Computed values

- LaRuAsO in P4/nmm, tetragonal: LDA energy of formation -2.1 eV/atom
- Lu2CrO6 in I-42m, tetragonal: r2SCAN static permittivity 12
- MnCo2Ge in Fm-3m, cubic, -0.8% strain applied along the [111] axis: PBEsol (remark: without LO-TO splitting) top optical phonon 286 cm-1
- Ni5PdB6 in Cm, monoclinic: HSE06 density of states within about 0.4 eV of the Fermi level 0.149 states/eV per atom
- Cs2NaAlBr6 in Fm-3m, cubic: PBEsol lowest optical phonon at the zone centre (negative if imaginary) 20.87 cm⁻¹, mean electronic relative permittivity 3.341, long-wavelength refractive index (mean over directions) 1.828, birefringence (extraordinary less ordinary index) 0.000
- NbV2S6 in R-3, rhombohedral: LDA net moment 0.1 μB/atom
- TlInBr2Cl in P1, triclinic: r2SCAN bulk modulus 16 GPa
- AlInGaBAs4 in Pm, monoclinic, at a pressure of 6 GPa: PET-OMat-S (machine-learned potential) volume 21 Å³/atom
- Mn2As5P3 in P1, triclinic: HSE06 mean electron mass 0.57 m_e
- NbW2C in Cmcm: r2SCAN calculated band gap 0.0 eV
- IrGe in P6_3/mmc, hexagonal: PBEsol (remark: without LO-TO splitting) top optical phonon 218 cm-1
- NaBaHgSb in F-43m, cubic: PBEsol+D3 hole mass (harmonic mean over directions) 1.257 m_e